Q: What does DFT-r2SCAN give for Fe3MnMoTa (space group P63mc, no. 186)?
A: The volume is 13.2 Å³/atom.

Q: What does r2SCAN+rVV10 give for In5Sb6 (space group P-3m1)?
A: The volume is 34.5 Å³/atom.

Task: estimate the DFT-r2SCAN result for Cu2RhSc (space group P4, no. 75).
Answer: volume 14.4 Å³/atom

Task: estimate the DFT-r2SCAN result for ScB (scandium monoboride) (space group R-3m, no. 166).
Answer: volume 13.7 Å³/atom

Q: What does DFT-r2SCAN give for BaRh2Ge2As4 (space group P-1)?
A: The volume is 21.5 Å³/atom.

Task: estimate the DFT-r2SCAN result for Mg3NSb (space group P-3m1, no. 164).
Answer: volume 16.9 Å³/atom

Q: What does r2SCAN+rVV10 give for CuO2V (space group R-3m, no. 166)?
A: The volume is 10.7 Å³/atom.

Task: estimate the r2SCANh result for Se6Si2SnTi (space group R3, no. 146).
Answer: volume 25.9 Å³/atom

Q: What does DFT-r2SCAN give for Hf2TiN4 (space group Fd-3m)?
A: The volume is 12.5 Å³/atom.

Q: What does DFT-HSE06 give for CrNi2O5 (space group I41/amd, no. 141)?
A: The volume is 11.6 Å³/atom.

Q: What does HSEsol give for Ge2O6SrV (space group C2/c, no. 15)?
A: The volume is 12.4 Å³/atom.

Q: What does DFT-r2SCAN give for BaCaSi (space group Pnma, no. 62)?
A: The volume is 33.1 Å³/atom.

Task: estimate the DFT-r2SCAN result for MoN4SrZn2 (space group P3121, no. 152).
Answer: volume 13.6 Å³/atom

Task: estimate the r2SCAN+rVV10 result for Au3Se4Ta (space group P-43m, no. 215).
Answer: volume 27.2 Å³/atom

Q: What does DFT-r2SCAN give for Ge2O6Ta (space group P21/c, no. 14)?
A: The volume is 11.1 Å³/atom.

Task: estimate the DFT-r2SCAN result for NiPdGe (space group P4/nmm).
Answer: volume 13.5 Å³/atom